HSE06 run on F occupying the oxygen site in a-In2O3, at an O site originally bonded to In at 2.06 Å, In at 2.13 Å, In at 2.21 Å, In at 2.44 Å, Fermi level at the conduction band minimum, against ½F2 and ½O2 (remark: a learned potential made the glass; not checked against measurements; one site in one model) finished: E_f (q = +1) = -1.27 eV
RPBE//rev-vdW-DF2 run on adsorbed Al(CH3)2 on Al-terminated Al3Ta(110) (remark: the same calculation in rev-vdW-DF2 missed its lab check) finished: formation energy E_f with respect to solid aluminum and gaseous CH4 and H2 = 1.28 eV
rev-vdW-DF2 run on oxygen adatom on CH2CHCH2-precovered iridium (111) (2.9 × 10¹⁴ CH2CHCH2 per cm²), 1.03 nm² cell (remark: this method missed its lab check on clean surfaces) finished: formation energy (reference species: H2O(g), H2(g)) = 0.34 eV, E_ads − E_ads(clean surface), positive if weaker = -0.10 eV
RPBE//rev-vdW-DF2 run on atomic O adsorbed on Ru(0001) precovered with 5.9 I per nm², 1.02 nm² cell (remark: the same calculation in rev-vdW-DF2 missed its lab check on clean surfaces) finished: formation energy (reference species: H2O(g), H2(g)) = 0.51 eV, E_ads − E_ads(clean surface), positive if weaker = 0.69 eV
r2SCAN+rVV10//rev-vdW-DF2 run on SiH3SiH2SiH2 adsorbed on Si-terminated IrSi(011) (axes b < a < c) (remark: the same calculation in rev-vdW-DF2 missed its lab check; an adsorbate has partly split; some starts fell apart, so it may be short-lived) finished: formation energy (reference species: SiH4(g), H2(g)) = -2.51 eV
rev-vdW-DF2 run on Rh(CH3CH(CH2)CH3)/RhAl(110) (Al/Rh termination) (remark: this method missed its lab check) finished: formation energy E_f with respect to solid rhodium and gaseous CH4 and H2 = 2.88 eV
DD-PBE0 run on N_O defect in a-In-Ga-Zn-O with a cation ratio of In:Ga:Zn = 2:2:1, at an O site originally bonded to Ga at 1.86 Å, In at 2.09 Å, In at 2.23 Å, Fermi level at the conduction band minimum, against ½N2 and ½O2 (remark: a learned potential made the glass; not checked against measurements, and a related check on crystals missed; one site in one model) finished: E_f (q = -1) = 3.36 eV
r2SCAN run on Cl at an interstitial site in low-density amorphous InGaZnO4, ρ = 5.24 g cm⁻³, at a site where it rests at charge -1 as a chloride ion, with Cl bonded to Zn at 2.47 Å, In at 2.68 Å, Fermi level at the conduction band minimum, against ½Cl2 (remark: a learned potential made the glass; not checked against measurements; one site in one model) finished: E_f (q = -1) = -1.42 eV
optB88-vdW//rev-vdW-DF2 run on cyclo[CH(SiH2)CHCHCHCH]/RhSi(011) (MnP type, Si termination, axes b < a < c) (remark: the same calculation in rev-vdW-DF2 missed its lab check) finished: E_form (ref. SiH4(g), CH4(g), H2(g)) = 3.56 eV
r2SCAN+rVV10//rev-vdW-DF2 run on OH* on TiSi2(131) (C54 phase, Si/Ti termination, cell with a < b < c) (remark: the same calculation in rev-vdW-DF2 missed its lab check) finished: formation energy (reference species: H2O(g), H2(g)) = -1.55 eV
HISS run on Cl interstitial in an amorphous In-Zn mixed oxide (In:Zn = 1:3 by moles of metal), at a site where it rests at charge -1 as a chloride ion, with Cl bonded to Zn at 2.40 Å, Zn at 2.40 Å, Zn at 2.41 Å, Zn at 2.61 Å, Fermi level at the conduction band minimum, against ½Cl2 (remark: a learned potential made the glass; not checked against measurements; one site in one model) finished: E_f (q = -1) = -0.65 eV
r2SCAN run on molecular O2 at an interstitial site in a-In-Zn-O (In:Zn atomic ratio 1:1), mean over sites beside voids, Fermi level at the conduction band minimum, against O2 gas (remark: a learned potential made the glass; not checked against measurements, and a related check on crystals missed; without dispersion) finished: E_f (q = 0) = 1.03 eV, E_f (q = -1) = 0.65 eV, E_f (q = -2) = 0.55 eV